Computed values

We ran collision-limit rate theory on PW6B95-D3(BJ)//ωB97X-D3(BJ) on the gas-phase oxidative addition NbHCp2 + SiH2Cl2 → NbH(SiH2Cl)Cp2Cl (remark: the same calculation in ωB97M-V missed its lab check on rates; no saddle was found, and the real rate may be far lower; needs a change of spin, so may be far slower; may be far slower at low pressure; an atom bridges the metal and another atom in the product) and found that its log10 of an upper bound on the rate constant in cm³ molecule⁻¹ s⁻¹ (100 °C, singlet path, high-pressure limit) is -9.6, its log10 of an upper bound on the rate constant in cm³ molecule⁻¹ s⁻¹ (200 °C, singlet path, high-pressure limit) is -9.5, its log10 of an upper bound on the rate constant in cm³ molecule⁻¹ s⁻¹ (300 °C, singlet path, high-pressure limit) is -9.5 and its log10 of an upper bound on the rate constant in cm³ molecule⁻¹ s⁻¹ (400 °C, singlet path, high-pressure limit) is -9.4. When SiIN(CH₃)₂(ads) → N(CH₃)₂(ads) + SiI(ads) on mixed-terminated (Si/Ti) Ti₅Si₃(0001) is calculated with rev-vdW-DF2 (remark: the program warned about an electronic state), the N-Si distance in the transition state (breaking bond) is 3.52 Å, the magnitude of the transition state's imaginary frequency (rigid slab) is 110 cm-1, the net Bader charge on the adsorbate in the transition state is -1.22 e and the zero-point correction to the forward barrier is -0.06 eV. When Se on O's site in tetragonal PbTiO3 in P4mm (on the 1b site with 1 Ti neighbours at a mean 1.76 Å) is calculated with r2SCAN with HSE06 band edges (remark: an unsure finite-size correction; such peaks were too low in GaN), the emission peak if radiative (electron capture at charge +6) is 1.76 eV. When SiH3N(CH3)2 adsorbed on Si-terminated MnP-type RhSi(011) (axes b < a < c) precovered with 10.1 F per nm² (1.58 nm² cell) is calculated with rev-vdW-DF2 (remark: the surface itself rearranges; the layer rearranges into a lower form than its reference; it may split as it lands; the layer has a lower arrangement that the search missed; may include a further rebuilding of the surface), the shortest bond from adsorbate H to surface Rh is 1.83 Å, the C-N bond length within the adsorbate is 1.46 Å, the N-Si bond length within the adsorbate is 1.70 Å and the longest Si-H bond length within the adsorbate is 1.65 Å. We ran DFT (r2SCAN) on wurtzite ZnO:Ce with 2.08% cation-site substitution and 2.08% of cation sites vacant for charge compensation (stress-free, one quasi-random Zn46CeO48 cell, uniform polarization reversal through the layered hexagonal structure) (remark: the same calculation in r2SCAN+rVV10 missed its lab check; real films switch at far lower fields) and found that its intrinsic coercive field from the path's steepest slope (forward) is 17.9 MV/cm and its intrinsic coercive field from the path's steepest slope (backward) is 17.9 MV/cm. We ran ωB97M-V//r2SCAN+rVV10 on the reaction Ga* + 3 F* + NH3(g) → Ga vacancy + GaF2(NH2)(g) + HF(g) at a top Ga atom (originally bonded to 3 F and 2 O) on fluorinated β-Ga₂O₃(010) with 11.6 F/nm² (1.37 nm² cell) (remark: r2SCAN+rVV10 missed its lab check on which materials etch; the surface is metastable, as it has a lower form) and found that its overall reaction energy per atom removed is 5.12 eV. When Si atom adsorption on the (111) surface of copper (Cu) in Fm3̄m (unreconstructed, with the A step (close-packed, with a square microfacet), on the vicinal (557) surface with terraces 12.4 Å wide, one Si per 7.6 Å of step, with Si at the step, in an hcp hollow, bonded to 1 Cu of the terrace and 2 Cu of the step's edge) is calculated with DFT-PBEsol (remark: not checked against measurements; on a coarse k-mesh; may be a saddle), the energy above its best site at the step is 1.05 eV. We ran DFT (r2SCAN) on Ta(Cu) Σ3 (111)/[11̄0] symmetric tilt grain boundary, bcc Ta host with Cu at the boundary (one solute atom per 0.76 nm²) (remark: this method missed its lab check) and found that its segregation energy from a substitutional site in bulk Ta (negative if bound) (most stable site) is -1.36 eV. We ran HSE06 on r2SCAN geometries on a Ga atom (bonded to 5 O; 2.40 Å from the defect) at an O vacancy holding two H (charge +2; as one H on metal and a hydroxyl; the missing O was bonded to 3 In and 1 Ga; nearest metals Ga at 2.0 Å, In at 2.1 Å, In at 2.2 Å, In at 2.4 Å and In at 3.6 Å) in amorphous In-Ga oxide (In:Ga = 3:1) (remark: such values missed their lab check; a learned potential made the glass) and found that its quadrupole coupling C_Q of ⁷¹Ga is 11.9 MHz. We ran r2SCAN+rVV10//rev-vdW-DF2 on the reaction O2* → 2 O* on Ir(111) precovered with 2.5 Me-amd per nm² (1.61 nm² cell, Me-amd: N,N'-dimethylacetamidinate) (remark: not checked against measurements; an adsorbed state may be short-lived) and found that its reaction energy (each species adsorbed separately) is -2.35 eV. When the etch step (*Ge)(*GeF)2GeF + H2O(g) → (*Ge)(*GeF)2Ge(OH) + HF(g) (H2O replacing F) on (110)-oriented germanium in which every top surface atom carries one F atom (1.36 nm² cell) is calculated with rev-vdW-DF2//r2SCAN+rVV10 (remark: not checked against measurements), the adsorption energy before reaction (negative if bound) is -0.54 eV, the reaction energy (from the separated reactants to the separated products) is 0.01 eV, the reaction energy (from the separated reactants to the adsorbed products, before desorption) is -0.20 eV and the desorption energy of the gaseous product is 0.20 eV. We ran HSE06 on r2SCAN geometries on a Ga atom (bonded to 4 O at 1.82 to 1.91 Å) (the lower in coupling of 2 such) in amorphous In-Ga oxide (In:Ga = 1:2) (defect-free, quenched sample 3) (remark: such values missed their lab check; a learned potential made the glass) and found that its quadrupole coupling C_Q of ⁷¹Ga is -15.0 MHz. We ran r2SCAN on HSE06 geometries on the tantalum interstitial in sapphire (aluminum(III) oxide) (charge 0, spin 1/2, about C1 symmetry, nucleus: O with 4 Al at 1.85 to 2.09 Å, 3.16 Å from the atom with the most spin) and found that its quadrupole coupling eQVzz/h of ¹⁷O is 2.54 MHz and its net spin on the atom (in its Voronoi cell) is 0.030 electrons. When the reaction Al(CH3)(Cp)* → Al(CH3)* + (Cp)* on Al/Ru-terminated RuAl(110) is calculated with harmonic transition-state theory on r2SCAN+rVV10//rev-vdW-DF2 (remark: the same calculation in rev-vdW-DF2 missed its lab check on barriers; the slab's lower magnetic state isn't used), the log10 of the backward rate constant in s⁻¹ (300 °C, per site at unit coverages) is 6.7. When the reaction O-H* + O-SnI3* → (O)2SnI2* + HI (later ligand exchange; following O-H* + SnI4 → O-SnI3* + HI; the grafted Sn is bonded to one O of the surface) on amorphous SiO₂ with a surface OH density of 4.1 nm⁻² (1.45 nm² cell) is calculated with RPBE//r2SCAN+rVV10 (remark: not checked against measurements; one patch of a glass that a learned potential made), the reaction energy (to the separated products) is 1.11 eV, the reaction energy (to the adsorbed products, before desorption) is 1.29 eV and the desorption energy of the gaseous product is -0.18 eV. When gaseous Ru(OOH)F4 is calculated with ωB97M-V//ωB97X-D3(BJ), the ground-state spin multiplicity is 4.